First-principles data

Mn occupying Mo sites at a symmetric tilt boundary in C11b MoSi$_2$ (boundary plane (112), tilt axis [1$\bar{1}$0]), areal solute density 2.44 atoms/nm² / DFT-LDA (remark: the functionals differ on the solute's moment) / magnetic moment of the Mn solute: 0.41 μB